Simulation summary

At the ωB97M-V/SMD//B3LYP-D4 level, the aqueous cleavage of the Si-N bond of Si(OSi(OH)3)(OH)2-NHSiH3 (a cluster model of nitride with silica on it) by HF2⁻ with NH4⁺ (associative route in 1 M pre-associated etchant with 3 extra explicit solvent waters) (remark: this method missed its lab check) shows an electronic energy ΔE of the prereaction complex referenced to the free reactants of -67.2 kJ mol⁻¹, an electronic energy of TS1 (Si–F bond formation) relative to the isolated reactants of -47.9 kJ mol⁻¹, an electronic energy of INT (adduct) relative to infinitely separated reactants of -100.7 kJ mol⁻¹, a relative electronic energy of TS2 (Si-N scission, separated reactants as zero) of -89.8 kJ mol⁻¹ and an Eel(product complex) − Eel(separated reactants) of -109.4 kJ mol⁻¹. According to DFT (r2SCAN), an O atom (bonded to 1 In, 1 Ga and 1 Zn; 2.93 Å from the defect) at an O vacancy with one H 3.6 Å away (charge -1; as H on metal; the missing O was bonded to 3 In and 1 Ga; the metals nearest to the vacant site are Zn at 1.5 Å, Ga at 1.6 Å, In at 2.5 Å, Zn at 2.8 Å and Zn at 3.5 Å) in amorphous In-Ga-Zn-O (In:Ga:Zn = 3:1:2) (remark: such values missed their lab check; a learned potential made the glass; it may ionize in a larger cell; metals trap two of the electrons, and in HSE06 such forms are almost never as stable as charge +1) has a ¹⁷O C_Q of 4.16 MHz and a η (EFG) of 0.81. At the r2SCAN+rVV10 level, magnesocene on pristine molybdenum (110) (0.89 intact molecules per nm²) (remark: partly dissociated, with a bond stretched by over 18%) shows a total Bader charge summed over the adsorbate atoms, net of nuclear charge of -1.14 e and an adsorbate-induced work-function shift, Δφ of -1.44 eV. At the RPBE ΔSCF on r2SCAN+rVV10 geometries level, a surface Cu atom (bonded to 8 Cu, and to C of the adsorbate; level with the adsorbate-free surface's top heavy atom; one of 4 alike) beside reacted Mo(CO)6 (split into C5MoO5 (on Cu) and CO (on Cu)) on pristine Cu(100) (adsorbed at an areal density of 0.99/nm²) (remark: its lab check passed, but had no case like this; other products may be lower) shows a binding energy of the Cu 2p3/2 photoemission line (zero at the Fermi level, calibrated using one measured line) of 932.89 eV and a Cu 2p3/2 chemical shift referenced to the substrate's own Cu 2p3/2 line of 0.08 eV. According to hybrid DFT (HSE06), a fluorine–hydrogen defect pair (F(O)–H(i)) in alpha-quartz silicon dioxide (space group P3_221) (net spin moment: 1 μB for charge +1, 0 μB for charge 0) (remark: one charge is never the lowest (negative U); one vibration describes it poorly; such barriers missed their lab check, and real ones can be far lower) has a classical thermal barrier for electron capture from the 1D configuration-coordinate model, starting charge state +1 of 2.26 eV. According to PBEsol on r2SCAN geometries, a beryllium-on-zirconium substitution (BeZr) in zirconium disilicide (space group Cmcm) (chemical-potential range limited by precipitation of the pure elements or by vacancies forming spontaneously, without other compounds as competing phases) (remark: not checked against measurements) has a defect formation energy of dissolved Be, Zr-rich chemical potentials, bulk Be reference of 4.33 eV and a defect formation energy of dissolved Be, Si-rich chemical potentials, bulk Be reference of 2.05 eV. According to r2SCAN+rVV10//rev-vdW-DF2, the elementary step Mo(CO)6* → Mo(CO)5* + CO* on the Si-terminated tetragonal MoSi2(112) slab bearing 19.4 Mo per nm² (supercell area of 1.65 nm²) (remark: the same calculation in rev-vdW-DF2 missed its lab check on clean surfaces' barriers; only an estimate, as no saddle converged; the clean surface's value is doubtful; the top lies below the separated reactants or products) has an ETS(covered) − ETS(clean), both relative to the gas phase of -6.16 eV. At the HSE06 ΔSCF on r2SCAN geometries level, an O atom (neighbours In at 2.09 Å (which has 4 O), In at 2.14 Å (5 O), In at 2.19 Å (5 O), In at 2.29 Å (6 O); 2.28 Å from the defect) at an O vacancy (charge +2; the missing O was bonded to 4 In; nearest metals In at 2.2 Å, In at 2.4 Å, In at 2.5 Å, In at 2.7 Å and In at 3.6 Å) in amorphous In-Ga-Zn-O (In:Ga:Zn = 4:1:1) (remark: not checked against measurements; a learned potential made the glass; without the cell's charged background, about 0.2 eV higher per unit of positive charge) shows an EB(O 1s) − ⟨EB(O 1s, defect-free film)⟩ of 1.06 eV. According to r2SCAN+rVV10, the reaction N-SiH3* + N2H4 → N-SiH2(NHNH2)* + H2 (co-reactant's ligand exchange; following N-H* + SiH3(NiPr2) → N-SiH3* + HNiPr2; the grafted Si is bonded to one NH of the surface) on β-Si3N4(0001) with NH2 at 6.0 × 10¹⁴ cm⁻² and NH at 6.0 × 10¹⁴ cm⁻² (cell area 1.50 nm²) (remark: the saddle covers only a later part of the step) has a calculated thin-slab band gap including surface states at the transition state of 3.98 eV. According to DD-r2SCAN + one-dimensional multiphonon theory with HSE06 coupling, a zinc–vacancy defect pair (ZnGa–VAs) in zincblende gallium(III) arsenide (net spin moment: 1 μB for charge -1, 0 μB for charge -2) (remark: one charge is never the lowest (negative U); one vibration describes it poorly; such values missed their lab check badly, and real capture can be far faster) has a direct multiphonon electron capture cross-section at 300 K, charge state -1 of 1.4e-16 cm². At the PBEsol on HSE06 geometries level, a Si dangling bond (backed by three Si, a centre of the Pb family) with added F (charge 0; 0.3 Å into the Si0.75Ge0.25 from the interface; nearest its centre are Si at 0.8 Å, F at 0.8 Å and Si at 2.7 Å) in a stack of SiO2 on Si0.75Ge0.25(110) strained to Si (remark: atoms' shifts narrowly missed their lab check; one small model of the interface) shows a defect-induced initial-state Si 2p binding-energy shift averaged over 2 atoms 4.4 Å from the defect center of 0.04 eV. At the DFT (r2SCAN) level, Mo5Si3 (space group I4/mcm) (W5Si3-type structure, in shear on (110) along [1-11], other stresses relaxed) shows a strain perpendicular to the slip plane at a shear strain of 21% of 3.1 %, a strain perpendicular to the slip plane at a shear strain of 24.5% of 4.3 % and a strain perpendicular to the slip plane at a shear strain of 26.2% of 5.0 %. According to DFT (r2SCAN), Hf migration by the interstitial mechanism in zinc-blende InP (space group F-43m) (path: the lowest for long-range travel, charge +2) has a diffusion energy barrier of 1.32 eV. At the DFT (r2SCAN) level, an O atom (bonded to 4 In at 2.05 to 2.32 Å) in amorphous indium gallium oxide with an atomic In:Ga ratio of 2:1 (quenched sample no. 6, free of defects) (remark: such values missed their lab check; a learned potential made the glass) shows a ¹⁷O C_Q of 1.96 MHz and a η (EFG) of 0.29. At the ωB97M-V/SMD//B3LYP-D4 level, the second reaction intermediate of aqueous-phase cleavage of Ge(SiH3)3-OH, a SiGe cluster model, at the Ge-O bond by the F⁻ anion (3 further explicit waters, etchant at 1 mol/L, associative path; at this point: adduct) shows a Ge(central)–O(leaving) Wiberg index of 0.19, an IAO partial charge of the central Ge of 0.36 e, a leaving-oxygen IAO charge of -0.81 e and a Wiberg bond order (WBO) of the new germanium–fluorine bond of 0.46. According to rev-vdW-DF2, an ordered monolayer of the amine C10H6F17N (R-NH2 → RNH2*, R = 1H,1H,2H,2H-perfluorodecyl) on pristine Ti(0001) (surface density 3.37 molecules per nm², 1 in each cell) (remark: not checked against measurements; r2SCAN+rVV10's magnetism here may be an artefact) has a substrate work function before coating of 4.58 eV. At the CCSD(T)//ωB97X-D3(BJ) level, the gas-phase protolysis SiH3N(CH3)2 + CH3CH(CH3)OH → SiH2(N(CH3)2)(OCH(CH3)2) + H2 (remark: the same calculation in ωB97M-V missed its lab check on activation energies) shows an activation enthalpy ΔH‡ at 298 K for the singlet pathway from isolated reactants of 112.9 kJ mol⁻¹. According to r2SCAN + T-matrix, a rhodium-on-zinc substitution (RhZn) in wurtzite zinc(II) oxide (charge state 0, 3 unpaired spins) (remark: not checked against measurements; leaves out scattering by the defect's spin or reorientation) has a frequency of the lowest phonon-scattering resonance, sharp or broad, determined from scattering phase shifts of 1.8 THz. According to PBE0-D3(BJ)//ωB97X-D3(BJ), the gas-phase protolysis Ni(CH2CHCH2)Cp + CH3C(O)OH → Ni(CH3C(O)O)Cp + CH3CHCH2 (remark: the same calculation in ωB97M-V missed its lab check on transition metals' reaction enthalpies) has a heat of reaction ΔH at 298 K of -47.5 kJ mol⁻¹. At the r2SCAN on HSE06 geometries level, a silver-on-zirconium substitution (AgZr) in monoclinic zirconium oxide (charge 0, spin 1/2, about C1 symmetry, nucleus: O with 3 Zr at 2.08 to 2.18 Å and 1 O at 2.36 Å, 2.36 Å from the atom with the most spin) (remark: a lower, rearranged state exists; in a test radical the isotropic part was over 25% off the all-electron value) shows a ¹⁷O hyperfine coupling (Axx + Ayy + Azz)/3 of -44.1 MHz and an A_dip(¹⁷O) (A∥ = A_iso + 2A_dip) of -33.0 MHz. At the DFT (r2SCAN) level, Cl_O-doped MgZnO2 (Pmc21) at 3.12% site fraction, 1.3×10²¹ Cl/cm³ (ordered alloy, periodic array of neutral dopants, site beside 2 Mg and 2 Zn, at the undoped r2SCAN lattice, site symmetry m) (remark: not checked against measurements; another form is close in energy, and other methods may prefer it) shows a (EF − E_CBM)_SOC − (EF − E_CBM)_noSOC for the rigid-band pristine host with the same number of electrons of 0.000 eV. According to hybrid DFT (HSE06), interstitial-type O defect near the boundary of non-crystalline HfO2 on non-crystalline InGaZnO4 (3.2 Å into the amorphous HfO2 from interface 2, bonded to 1 Hf + 1 O at charge +2, bonded to 1 Ga + 2 In + 1 Zn at charge -2) (remark: one site in one model; a metastable level; the glass itself may hold the carrier; the defect moves or rebonds away from this site; its depth differs with its charge; this method missed its lab check) has a trap energy ET − EV for the +1/0 transition, with respect to the a-InGaZnO4 valence band of 0.55 eV, an Ec − E(+1/0), amorphous InGaZnO4 of 2.07 eV, a trap energy ET − EV for the +1/0 transition, with respect to the a-HfO2 valence band of 0.05 eV and an Ec − E(+1/0), amorphous HfO2 of 5.50 eV. At the DFT (PBEsol) level, PbTiO3 perovskite ((110) film, -2% epitaxial strain, Pm phase) (remark: not checked against measurements) shows a ΔE_strain relative to the unstrained structure of 21.9 meV per formula unit and a mean in-plane stress σ∥ (tension positive) of -1.8 GPa. According to DFT (r2SCAN), interstitial Ag in Ti3SiC2 (space group P63/mmc) (remark: not checked against measurements) has a solution energy of Ag relative to bulk Ag of 2.18 eV. According to harmonic transition-state theory on optB88-vdW//rev-vdW-DF2, Me-amd loss from adsorbed Al(Me-amd)(C2H5)2 on Al-terminated Ni2Al3(10-11), giving adsorbed Al(C2H5)2 and adsorbed Me-amd (Me-amd: N,N'-dimethylacetamidinate) (remark: the same calculation in rev-vdW-DF2 missed its lab check on barriers) has a log10(kf/s⁻¹) at 200 °C of 4.8, a log10(kf/s⁻¹) at 300 °C of 6.4, a log10(kf/s⁻¹) at 400 °C of 7.5, a log10 of the reverse rate coefficient in s⁻¹ per surface site at 300 °C, for unit coverages of the reacting species of 3.6 and a log10 of the fraction of gas-phase collisions with the surface that lead to reaction at 300 °C of 0.0. According to hybrid DFT (HSE06), Ca on Ga's site next to a vacancy of Ga in beta-Ga2O3 (space group C2/m) (on the Ga site with 4 O neighbours at a mean 1.84 Å and the Ga site with 6 O neighbours at a mean 2.00 Å, net spin 1 μB at charge -1 and 0 μB at charge -2) (remark: one charge is never the lowest (negative U)) has a mass-weighted atomic displacement between the relaxed -1 and -2 charge states of 3.85 amu^½ Å and a maximum displacement of any atom between the q = -1 and q = -2 geometries of 0.43 Å. At the ωB97X-D3(BJ) level, the transition state of the gas-phase ligand exchange MoCp2Cl2 + AlH3 → MoHCpCl2 + AlH2Cp (triplet path, step 2 of 2) shows an Al-C internuclear distance for the bond formed in going from reactants to products of 2.08 Å and a bond order (Mayer) of the Al–C bond formed on going from reactants to products of 1.30. At the optB86b-vdW on r2SCAN geometries level, dissolved Be in NiAl (space group Pm-3m) (rich limits set by the pure elements or spontaneous vacancies, ignoring other compounds) (remark: the same calculation in r2SCAN missed its lab check; this route is in doubt) shows an equilibrium activation energy for diffusion by the Ni vacancy mechanism, relative to its most stable site (Ni-rich limit) of 5.29 eV, an equilibrium activation energy Q for diffusion via Al vacancies in the Ni-rich limit, measured from its lowest-energy site of 2.66 eV, an equilibrium activation energy Q for diffusion via Ni vacancies in the Al-rich limit, measured from its lowest-energy site of 2.27 eV and an equilibrium activation energy for diffusion by the Al vacancy mechanism, relative to its most stable site (Al-rich limit) of 3.90 eV. At the RPBE level, S substituting for Ni at the coincidence interface of Si-terminated NiSi2(111) with N-terminated TiN(111) (one solute atom per 0.88 nm², matched at 7:12 surface cells, rotated by 10.9°, TiN strained by -2.8% and -2.8%) (remark: not checked against measurements; an idealized interface, with no sites tried inside the TiN) shows a min E_seg vs. substitutional solute in bulk NiSi2 (E_seg < 0: segregation favored) of -3.05 eV. At the LAK on r2SCAN geometries level, an H atom (neighbours Ga at 1.64 Å (which has 3 O), In at 2.06 Å (5 O); nearest O at 2.52 and 2.70 Å) at an O vacancy with one H 2.8 Å away (charge 0; as H on metal; the missing O was bonded to 2 In, 1 Ga and 1 Zn; the metals nearest to the vacant site are In at 1.2 Å, Zn at 1.9 Å, Ga at 2.5 Å, In at 3.2 Å and Zn at 3.4 Å) in amorphous In-Ga-Zn-O (In:Ga:Zn = 1:3:6) (remark: not checked against measurements; a learned potential made the glass; it may ionize in a larger cell; this form is never the stable one in HSE06) shows a ¹H a_iso of 21.2 MHz, a principal hyperfine parameter Aii of ¹H (smallest in magnitude) of 19.8 MHz, a ¹H hyperfine coupling tensor principal component (intermediate in magnitude) of 20.0 MHz and a ¹H HFCC (largest-magnitude principal component) of 23.8 MHz. According to HSE06-D3(BJ)//r2SCAN+rVV10, the etch step *Zn + *SH + HCl(g) → *Zn-Cl + H2S(g) (HCl turning SH into H2S; once the site has reacted with 1 HCl) on clean zincblende ZnS(110) (1.22 nm² supercell) (remark: not checked against measurements; a better way to the gas may need less; the product is barely a minimum) has an energy to desorb the gaseous product of 0.25 eV. At the r2SCAN+rVV10 level, interstitial iron (Fe(i)) in ordered Ga0.5Al0.5Sb (space group P-4m2) (atomically ordered alloy) (remark: a lower state may be missing) shows an unpaired electron number in the q = +1 state of 3, an unpaired electron number in the q = 0 state of 2, a Fe site-projected magnetic moment inside the PAW augmentation sphere, defect charge +1 of 2.83 μB and a Fe site-projected magnetic moment inside the PAW augmentation sphere, defect charge 0 of 2.35 μB.